Crystal; Space group; System; Functional; Calculated VBM–CBM gap [eV]; measured
rock-salt CaS; Fm-3m; -1.6% biaxial strain in the (111) plane; DFT (LDA); 1.86; unstrained CaS (Fm-3m): band gap 4.4 eV
tetragonal ordered Al0.5In0.5Sb; P-4m2; -; PBEsol0; 1.86; -
cubic Rb2Te; -; -1% uniaxial strain along [001]; hybrid DFT (HSE06); 2.59; unstrained Rb2Te (phase not stated): band gap 3.3 eV
zinc-blende BeTe; -; +2.4% biaxial strain in the (110) plane; HSEsol; 2.42; unstrained BeTe (zinc blende, F-43m): band gap 2.8 eV (300 K, indirect, optical reflection)